formula, space group, case, method, E_ord (MLIP-CE) [meV atom⁻¹]
manganese cobalt gallium phosphide Mn2Co4GaP, "P4/mmm, no. 123", pair: Ga P, "PET-OMATPES, in a cluster expansion on structures that the potential relaxed and DFT didn't", 8